| compound | symmetry | case | method | remark | result |
|---|---|---|---|---|---|
| Li2VO2(PO4) | Pna2_1, No. 33 | positive charge carriers (holes) | r2SCAN with spin–orbit coupling | The holes are so heavy that they may hop rather than move in bands, which the calculation assumes | highest power factor over relaxation time (300 K) 8.7 ×10¹⁰ W/(m K² s); highest power factor over relaxation time (600 K) 8.9 ×10¹⁰ W/(m K² s); highest power factor over relaxation time (900 K) 9.3 ×10¹⁰ W/(m K² s) |
| AgTeO4 | P2_1/c, No. 14 | at 300 kelvin | r2SCAN | - | median speed (heat carriers along the worst direction) 1.7 km/s; median lifetime (heat carriers along the worst direction) 20 ps |
| BaP15 | P-1 | at 300 K | r2SCAN+rVV10 | - | frequency below which heat is carried (50%) 43 cm-1; frequency below which heat is carried (90%) 170 cm-1 |
| AsOF | Cc, No. 9 | - | HSE06 | - | electronic permittivity 2.87; refractive index 1.70; birefringence 0.172; reflectance below the gap 0.067; electronic polarisability 4.36 Å³ per formula unit |
| Sr3(AsO4)2 | R-3m, No. 166 | mobile electrons | r2SCAN with spin–orbit coupling | - | Seebeck coefficient at 600 K (doping 1e+18 per cm³) -474 μV/K; Seebeck coefficient at 600 K (doping 1e+19 per cm³) -279 μV/K; Seebeck coefficient at 600 K (doping 1e+20 per cm³) -111 μV/K |
| CaInF3 | R3m, No. 160 | at 300 kelvin | r2SCAN | - | lattice thermal conductivity 1.9 W/(m K); isotopically pure lattice thermal conductivity 1.9 W/(m K); lattice thermal conductivity in 100 nm grains 1.5 W/(m K); lattice thermal diffusivity 0.90 mm²/s; isochoric heat capacity 2.15 MJ/(m³ K); heat capacity weighted anharmonic linewidth percent of frequency 6.6 |
| BaPr2ZnO5 | I4/mcm, No. 140 | - | r2SCAN | - | rms displacement at 298 K (O, c) 0.090 Å; rms displacement at 298 K (O, perpendicular to c) 0.096 Å |
| Sr2Cu2ZnO2Se2 | I4/mmm, No. 139 | positive charge carriers (holes) | r2SCAN with spin–orbit coupling | The undoped crystal's own electrons and holes change the coefficient by 10 μV/K or more up to 10¹⁸ per cm³ at 900 K, and the second set's often at heavier doping and lower temperature too. Those values hang on the gap, and on giving electrons and holes the same relaxation time. r2SCAN usually makes a gap too narrow. HSE06 gives these bands a gap of 1.86 eV | highest power factor over relaxation time (300 K) 12 ×10¹⁰ W/(m K² s); highest power factor over relaxation time (600 K) 32 ×10¹⁰ W/(m K² s); highest power factor over relaxation time (900 K) 49 ×10¹⁰ W/(m K² s) |